formula; system; method; result
gas-phase ligand exchange Co(tmeda)Cl2 + SiH2I2 → Co(tmeda)ClI + SiH2ClI; tmeda: tetramethylethylenediamine; ωB97X-D3(BJ); "internuclear separation of the reacting Co–Cl bond in the first reactant 2.21 Å; Mayer bond order (MBO) of the reactive Co–Cl bond in the first reactant 0.85; Hirshfeld stockholder charge of the first reactant's cobalt atom 0.26 e; r(Si-I) for the reacting bond of reactant 2 2.41 Å; Mayer bond order of the reacting Si-I bond in the second reactant 1.18; q(Si) (Hirshfeld, second reactant) 0.24 e"
product-side complex along the gas-phase abstraction path from CoCl2 + SiCl3 to CoCl + SiCl4; on the triplet surface; ωB97X-D3(BJ); "scissile Co–Cl bond distance 2.39 Å; Mayer bond index of the Co-Cl bond that the reaction cleaves 0.36; Si–Cl separation for the bond created by the reaction 2.07 Å; Mayer bond order for the silicon–chlorine bond established in the course of the reaction 1.03"